DFT results

With r2SCAN+rVV10, we obtain for CsSnI3 (cesium tin iodide) (space group Pnma, orthorhombic) a main component Vzz of the EFG tensor at Cs of 2.19 ×10²¹ V/m², an EFG asymmetry parameter η at the Cs site of 0.23, a Cs quadrupolar coupling constant CQ (absolute value) of 0.182 MHz, a frequency of the uppermost Cs NQR line of 0.039 MHz, a main component Vzz of the EFG tensor at Sn of 0.81 ×10²¹ V/m² and an EFG asymmetry parameter η at the Sn site of 0.67. With r²SCAN, we obtain for Ti6FeGa2 (space group P-62m, hexagonal) a main component Vzz of the EFG tensor at Fe of 8.68 ×10²¹ V/m², an EFG asymmetry parameter η at the Fe site of 0.00, a main component Vzz of the EFG tensor at Ga of 9.76 ×10²¹ V/m², an EFG asymmetry parameter η at the Ga site of 0.00, a Ga quadrupolar coupling constant CQ (absolute value) of 40.4 MHz and a frequency of the uppermost Ga NQR line of 20.2 MHz.